Compound; Space group; Case; experimental value; Theory; Remark; E_vac − E_CBM [eV]
BiSrO2I; Cmcm; (100)-oriented surface, 5.9 Å film; -; r²SCAN+D3(BJ); -; 3.42
cadmium(II) oxide; -; (10-10) film, about 12 Å thick; -; HSE06@PBE; -; 5.59
cubic barium difluoride; Fm-3m; (111)-oriented surface, 3.6 Å film; -; HSE; -; 1.25
GaAl2In3P3As3; Cm; (010)-oriented surface, 18.4 Å film; -; r²SCAN; -; 4.08
InGaAl2Sb4 (indium gallium aluminum antimonide); Cm; (010)-oriented surface, 4.4 Å film; -; HSE; -; 3.57
In4TeSeS2; Cm; sheet, 1 layer; -; PBE0@PBE; doubtful; 3.85
magnesium silicon nitride; P3m1; (11-20)-oriented surface, 9.3 Å film; -; r²SCAN; -; 2.70
moganite (silicon dioxide); C2/c; (001)-oriented surface, 13.7 Å film; SiO2 (amorphous): electron affinity = 0.9 eV (300 K, approximate); HSE06@PBE; -; 4.12
SnGeN2; Ima2; (010) surface, 3.8 Å film; -; GGA-PBEsol; -; 4.13
SnGeSe2; Pmc21; sheet, 1 layer; -; rev-vdW-DF2; doubtful; 3.85
MgSn3O4 (magnesium tin oxide); I4mm; sheet, 1 layer; -; PBE+D3(BJ); doubtful; 1.94
InGaSb2; P3m1; (11-20) surface, 8.9 Å film; -; LDA; -; 3.88
TlLuPI; R3m; sheet, 3 layers; -; optB88-vdW; doubtful; 4.85
Ga3AlS6 (gallium aluminum sulfide); Cm; (010)-oriented surface, 5.5 Å film; -; PBE+D3; doubtful: the cells may differ in a second way, such as a distortion that only some of them made, so their differences needn't come from the stated change; 4.33
tantalum(V) oxide; Pmmn; (010)-oriented surface, 19.7 Å film; Ta2O5 (phase not stated): electron affinity = 3.3 eV; revTPSS; -; 4.50
Ga2AlP3 (gallium aluminum phosphide); Imm2; (100)-oriented surface, 7.7 Å film; -; HSE06@PBE; -; 3.96